First-principles data

We ran rev-vdW-DF2//r²SCAN+rVV10 on the reaction [C2H3O2]* + Hf(OiPr)4 → OiPr* + [C2H3O2]Hf(OiPr)3* (Hf(OiPr)4 = tetraisopropoxohafnium) at a full inhibitor layer of acetic acid (bound by AcOH → C2H3O2* + ½ H2; 6.7 per nm²) on bare Cu(111) slab (1.48 nm² cell) (remark: not checked against measurements; a product has no bond to the surface, and might desorb) and found that its reaction energy (from the separated reactants to the adsorbed products) is 0.16 eV.

When the reaction SiMe2(C2H4CF3)(NMe2) → SiMe2(C2H4CF3)* + NMe2* (SiMe2(C2H4CF3)(NMe2) = (dimethylamino)dimethyl(3,3,3-trifluoropropyl)silane) on bare TiN(100) surface (1.16 nm² cell) is calculated with rev-vdW-DF2//r²SCAN+rVV10 (remark: not checked against measurements), the reaction energy (from the separated reactants to the adsorbed products) is -0.32 eV.

We ran r²SCAN+rVV10 on the reaction AlMe3 → C3H8Al* + H* (by C-H scission; AlMe3 = trimethylaluminium) at a full inhibitor layer of butanethiol (bound by BuSH → C4H9S* + ½ H2; 6.1 per nm²) on bare W(110) slab (1.48 nm² cell) (remark: not checked against measurements; the inhibitors move aside, over an unknown barrier) and found that its reaction energy (from the separated reactants to the adsorbed products) is 0.72 eV.

When the reaction RuCp2 → Ru(C5H5)* + C5H5* (RuCp2 = bis(cyclopentadienyl)ruthenium) on monoclinic HfO₂(-111) hydroxylated to 2.3 OH/nm² at terminal sites and 2.3 OH/nm² at bridging sites (1.31 nm² cell) is calculated with ωB97M-V//r²SCAN+rVV10 (remark: not checked against measurements), the reaction energy (from the separated reactants to the adsorbed products, with the surface annealed) is 0.78 eV.

When the reaction Mo(PhEt)2 → Mo(PhEt)* + PhEt (Mo(PhEt)2 = bis(ethylbenzene)molybdenum) on SiO₂(101) in the α-cristobalite phase functionalized with Si-H groups at 4.9 nm⁻² (1.63 nm² cell) is calculated with r²SCAN+rVV10 (remark: not checked against measurements), the reaction energy (from the separated reactants to the separated products) is 1.67 eV.

When the reaction [C3H4F3S]* + HfCl4 → Cl* + [C3H4F3S]HfCl3 at a full inhibitor layer of CF3C2H4SH (bound by CF3C2H4SH → C3H4SF3* + ½ H2; 5.7 per nm²) on bare Ru(0001) (1.57 nm² cell) is calculated with optB88-vdW//r²SCAN+rVV10 (remark: not checked against measurements), the reaction energy (from the separated reactants to the separated products) is 0.95 eV.

When the reaction C4H10O3P* + H2 → BuPO3H2 + H* at a full inhibitor layer of butylphosphonic acid (bound by BuPO3H2 → PC4H10O3* + ½ H2; 5.9 per nm²) on bare Mo(110) slab (1.54 nm² cell) is calculated with RPBE//r²SCAN+rVV10 (remark: r2SCAN+rVV10 missed its lab check on layers' densities and losses; other bonds change too), the reaction energy (from the separated reactants to the adsorbed products) is 1.29 eV, the reaction energy (from the separated reactants to the separated products) is -2.65 eV and the desorption energy of the gaseous product is -3.94 eV.

When the reaction Ru(C6H6)* + H2 → Ru(H2)* + C6H6 (with the co-reactant's H-H bond parted) on hydroxylated monoclinic ZrO2(-111), with 4.5 bridging OH per nm², carrying the product of Ru(C6H6)(chd) → Ru(C6H6)* + chd (1.33 nm² cell) is calculated with HSE06-D3(BJ)//r²SCAN+rVV10 (remark: not checked against measurements), the reaction energy (from the separated reactants to the separated products) is 1.35 eV.

We ran optB88-vdW//r²SCAN+rVV10 on the reaction C5H5N* + H2O → C5H5NO + 2 H* at a full inhibitor layer of pyridine (bound by pyridine → C5H4N* + H*; 2.0 per nm²) on amorphous MoO₃ with 4.1 OH/nm² (model of the native oxide on Mo) (1.46 nm² cell) (remark: r2SCAN+rVV10 missed its lab check on layers' densities and losses; one patch of a glass that a learned potential made) and found that its reaction energy (from the separated reactants to the separated products, with the surface annealed) is 0.84 eV.